Calculated properties

Crystal; Space group; Case; Method; Remark; Result
Ga_Si near the Si₃N₄/GaN polar-face interfaces; -; 5.6 Å into the amorphous Si3N4 from interface 1, the Ga face, (0001), of GaN against Si3N4, at a site bonded to 4 N; HSE06; "one site in one model; a metastable level; this method missed its lab check"; "transition level above valence band of GaN (0/-1) 1.51 eV; transition level below conduction band of GaN (0/-1) 1.70 eV; transition level above valence band of amorphous Si3N4 (0/-1) 1.14 eV; transition level below conduction band of amorphous Si3N4 (0/-1) 3.31 eV"
P42/nmc tetragonal HfO₂, La on 6.25% of cation sites, compensating O vacancies on 1.56% of O sites; -; clamped to the polar phase's (001) plane at 0% biaxial strain, in its own lowest orientation, one quasi-random Hf30La2O63 cell; HSE06 on r2SCAN+rVV10 geometries; "not checked against measurements; the tetragonal cell is distorted, and is tetragonal only on average"; calculated band gap (counting any defect levels) 5.82 eV
adsorbate-free InP(111)A in its (2×2) phase; -; reaction GaCH3(g) → GaCH3* (adsorption of a growth species), 1.80 nm² cell; HSE06-D3(BJ)//r2SCAN+rVV10; not checked against measurements; adsorption energy (negative if bound) -2.32 eV
a-GaZnO (Ga:Zn = 1:1); -; "O atom (bonded to 1 Ga and 3 Zn; 3.09 Å from the defect) at an O vacancy holding one H (charge +1; as H on metal; the missing O was bonded to 2 Ga and 1 Zn; nearest metals Ga at 1.8 Å, Ga at 1.9 Å, Zn at 2.6 Å, Zn at 2.9 Å and Ga at 3.3 Å)"; LAK on r2SCAN geometries; "such values missed their lab check; a learned potential made the glass"; quadrupole coupling C_Q of ¹⁷O 2.03 MHz
bare Ge(100), with buckled dimers (p(2×2)); -; reaction H2 → H* + H* (dissociative adsorption), 1.28 nm² cell; RPBE//r2SCAN+rVV10; not checked against measurements; "adsorption energy before reaction (negative if bound) 0.03 eV; reaction energy (from the separated reactants to the product) -0.50 eV; reaction energy (from the separated reactants to the product, at the best site found) -0.69 eV"
bare anatase TiO2(101); -; intact adsorbed pyridine, coverage 0.86 per nm²; r2SCAN on r2SCAN+rVV10 geometries; -; shift of the vacuum level by the adsorbate (relative to the adsorbate-free surface) -1.20 eV
amorphous In-Ga-Zn-O (In:Ga:Zn = 2:3:1); -; "Zn atom (bonded to 4 O; 2.70 Å from the defect) at an O vacancy (charge +2; the missing O was bonded to 2 Ga and 1 Zn; nearest metals Ga at 2.0 Å, Zn at 2.1 Å, Zn at 2.7 Å, Ga at 3.2 Å and Ga at 3.2 Å)"; HSE06 on r2SCAN geometries; "such values missed their lab check; a learned potential made the glass; includes a lasting rearrangement of the glass"; quadrupole coupling C_Q of ⁶⁷Zn 30.0 MHz
α-Ga2O3; R-3c; B on Ga's site, charge +4, B relaxed off the site, no free-carrier scattering, 1e20 defects/cm³, averaged over directions; HSE06 (partly with r2SCAN force constants) + T-matrix and Boltzmann transport; "the same calculation in r2SCAN missed its lab check on dopants that give free carriers; rough, as an atom is too loosely held to be harmonic"; lattice thermal conductivity at 300 K (with only the defect's mass change) 14.3 W/(m K)
bare Co(0001) surface; -; C atom (bonded to O and Ru, and to 2 Co of the surface) of intact adsorbed tricarbonyl(1,3-cyclohexadiene)ruthenium, coverage 1.19 per nm²; r2SCAN+rVV10; -; "bond length C-O 1.25 Å; bond length C-Ru 1.98 Å; shortest bond length C-Co (to the surface) 1.85 Å; longest bond length C-Co (to the surface) 2.20 Å; height above the adsorbate-free surface's top heavy atom 1.5 Å"
pristine (112̄0) facet of AlN; -; "reaction GeH4(g) → GeH3* + H* (dissociative adsorption; GeH3 goes to the N atom and H to the Al atom) at two bonded surface atoms (bare Al and bare N), 1.07 nm² cell"; r2SCAN+rVV10; charges from the smooth valence density; "Bader charge of the reacting N atom at the transition state -2.23 e; Bader charge of the reacting Al atom at the transition state 2.37 e; Bader charge of the reacting Ge atom at the transition state 1.48 e; Bader charge of the reacting H atom at the transition state -0.51 e"
surface reaction SiH₂I₂_ad → SiHI₂_ad + H_ad on Si-terminated TaSi₂(101̄2) in the presence of 9.2 coadsorbed Cl per nm²; -; 1.53 nm² cell; harmonic transition-state theory on r2SCAN+rVV10//rev-vdW-DF2; "the same calculation in rev-vdW-DF2 missed its lab check on clean surfaces' barriers; the layer has a lower arrangement that the search missed; the surface itself rearranges; counts from the reactant's rearranged layer; the top may be too high, as its layer is in a higher form than the reactant's; may include a further rebuilding of the surface; the layer is metastable"; log10 of the reaction probability per collision from the gas (300 °C, if the layer doesn't block it) -21.1
zinc-blende boron phosphide; #216; Hf at the B position (Hf(B)), charge +1, Hf relaxed off the site; HSE06 (partly with r2SCAN force constants) + T-matrix; "not checked against measurements; from a small supercell, whose images affect the defect strongly"; lowest resonant phonon-scattering frequency (sharp or broad, from the scattering phase shifts) 2.9 THz
reaction IrCp(CO)2* → IrCp(CO)* + CO* on Ir(111) precovered with 3.7 NH per nm²; -; 1.61 nm² cell; harmonic transition-state theory on RPBE//rev-vdW-DF2; "the layer has a lower arrangement that the search missed; the search may have missed a lower arrangement of the layer; may be too fast, as any rise to the separated fragments isn't counted"; log10 of the reaction probability per collision from the gas (300 °C, if the layer doesn't block it) -5.1
a-GaZnO (Ga:Zn = 5:1); -; "Ga atom (bonded to 4 O; 3.44 Å from the defect) at interstitial H (charge -1; as a hydroxyl; nearest metals Ga at 2.4 Å, Ga at 2.6 Å, Zn at 2.7 Å, Ga at 3.0 Å and Ga at 3.2 Å)"; LAK on r2SCAN geometries; "such values missed their lab check; a learned potential made the glass; metals trap two of the electrons; includes a lasting rearrangement of the glass"; quadrupole coupling C_Q of ⁷¹Ga -18.2 MHz
monoclinic HfO2; P21/c; Sn on Hf's site next to Y on Hf's site, charge 0, spin 1/2, about C1 symmetry, nucleus: Y with 7 O at 2.15 to 2.39 Å, part of the defect, 4.5 Å from the atom with the most spin; HSE06; -; "net spin on the atom (in its Voronoi cell) 0.009 electrons; net s spin on the atom (in its PAW sphere) 0.002 electrons; net p spin on the atom (in its PAW sphere) 0.011 electrons; net d spin on the atom (in its PAW sphere) 0.005 electrons; net f spin on the atom (in its PAW sphere) 0.002 electrons"
Al solute at the Σ9(114)[11̄0] STGB in bcc W; -; most stable site, one solute atom per 0.85 nm²; r2SCAN; -; "shortest Al-W distance from the solute 2.61 Å; Bader charge of the Al solute 1.58 e; Voronoi volume of the Al solute 15.2 Å³"
the second transition state in the aqueous cleavage of the Si-O bond of Si(OH)3-OAl(OH)3⁻ (a cluster model of a silicate of Al) by acid hydrolysis with H3O⁺; -; "3 further explicit waters, etchant at 1 mol/L, associative path; at this point: Si-O breaks and 2 H transfers"; ωB97M-V/SMD//B3LYP-D4; -; "Si-O Wiberg bond order (bond to the leaving group) 0.36; intrinsic atomic orbital charge on the central Si 1.88 e; intrinsic atomic orbital charge on the leaving O -0.87 e"
4H-silicon carbide; -; Ir at the C position (Ir(C)), 4H polytype, quasi-cubic (k) C site, charge -1, Ir relaxed off the site; HSE06; from a small supercell, whose images affect the defect strongly; "distance from Ir to Si (the 3 nearest Si among the neighbors of Ir and of its starting site) 2.22 Å; stretching force constant between Ir and Si (the 3 nearest Si among the neighbors of Ir and of its starting site) 15.3 eV/Å²; distance from Ir to Si (the 4th nearest Si among the neighbors of Ir and of its starting site) 2.25 Å; stretching force constant between Ir and Si (the 4th nearest Si among the neighbors of Ir and of its starting site) 15.1 eV/Å²"
gallium(III) nitride; -; Fe at the Ga position complexed with Al at the Ga position (Fe(Ga)–Al(Ga)), charge 0, spin 5/2, about C1 symmetry, nucleus: N with 3 Ga at 1.95 Å and 1 Fe at 1.97 Å, 1.97 Å from the atom with the most spin; PBEsol on HSE06 geometries; -; "isotropic ¹⁴N hyperfine coupling a 4.57 MHz; axial ¹⁴N hyperfine coupling b (A∥ = a + 2b) 0.94 MHz; quadrupole coupling eQVzz/h of ¹⁴N -0.72 MHz; net spin on the atom (in its Voronoi cell) 0.203 electrons"
bare Si0.5Ge0.5(100), with buckled dimers (p(2×2)); -; C atom (bonded to 2 F and C, and to Ge of the surface) of intact adsorbed hexafluorobutadiene, coverage 0.82 per nm²; r2SCAN ΔSCF on r2SCAN+rVV10 geometries; "its lab check passed, but had no case like this; one random arrangement of the alloy"; core-level C 1s binding energy (from the vacuum level of the adsorbate-free surface, calibrated to one measured line) 293.55 eV
amorphous In-Ga-Zn-O (In:Ga:Zn = 1:4:1); -; "O atom (bonded to 1 In, 1 Ga and 1 Zn; 3.75 Å from the defect) at an O vacancy (charge 0; the missing O was bonded to 1 In, 1 Ga and 2 Zn; nearest metals Zn at 1.7 Å, In at 1.7 Å, Zn at 1.8 Å, Ga at 2.4 Å and Ga at 3.6 Å)"; r2SCAN; "not checked against measurements; a learned potential made the glass; with the core hole its sign may differ"; "initial-state O 1s binding-energy shift (relative to its element's mean in the defect-free film) -0.39 eV; initial-state O 1s binding-energy shift (relative to the same atom without the defect) -0.01 eV"
non-crystalline As₂Se₃; -; one H2O molecule, at one cell's bottleneck, centred 2.43 Å from the nearest atom of the undisturbed glass, closest contact H to Se 2.66 Å; rev-vdW-DF2 on r2SCAN+rVV10 geometries; "not checked against measurements; a learned potential made the glass; a lower path may be missing"; "barrier to permeation (highest point of the easiest path through the glass, relative to the free gas) 0.03 eV; barrier to diffusion (highest point of the easiest path through the glass, relative to the lowest site) 0.63 eV"
a-InZnO (In:Zn = 2:1); -; "In atom (with a share of the trapped electrons; neighbours O at 2.08, 2.09 and 2.28 Å; nearest metal Zn at 2.60 Å; 2.93 Å from the defect) at interstitial H (charge -1; as a hydroxyl; nearest metals Zn at 2.4 Å, In at 2.8 Å, In at 2.9 Å, In at 3.0 Å and In at 3.1 Å)"; HSE06 ΔSCF on r2SCAN geometries; "not checked against measurements; a learned potential made the glass; metals trap two of the electrons, and in HSE06 such forms are almost never as stable as charge +1; without the cell's charged background, about 0.2 eV higher per unit of positive charge"; core-level In 3d binding-energy shift (relative to its element's mean in the defect-free film) -0.17 eV
amorphous In-Ga-Zn-O (In:Ga:Zn = 1:3:2); -; "O atom (bonded to 2 Ga; 3.28 Å from the defect) at an O vacancy holding one H (charge +1; as H on metal; the missing O was bonded to 2 In and 1 Ga; nearest metals In at 1.9 Å, In at 2.1 Å, Ga at 2.8 Å, Zn at 3.3 Å and Ga at 3.4 Å)"; LAK on r2SCAN geometries; "such values missed their lab check; a learned potential made the glass"; quadrupole coupling C_Q of ¹⁷O -4.77 MHz